Simulation summary

1. TeSe$_3$O (No. 1), +3% biaxial strain in the (001) plane: DD-r²SCANH calculated band gap 1.80 eV